Simulation summary

HfFeIr2 in P4/mmm, tetragonal | PBEsol | atomic volume 14.5 Å^3/atom